First-principles data

orthorhombic Ba2 C1 Cl2 N2 (#64) / GGA-PBE / crystallographic density Dx 4.27 g/cm³ / energy relative to competing phases 51 meV per atom / cohesive energy 5.12 eV atom⁻¹
orthorhombic Ba1 N2 Si1 (#64) / the RPA on formation and cohesion (on PBEsol's orbitals) / cohesive energy in the random-phase approximation 5.20 eV atom⁻¹ / formation energy from exact exchange plus RPA correlation (EXX+RPA) -1.26 eV atom⁻¹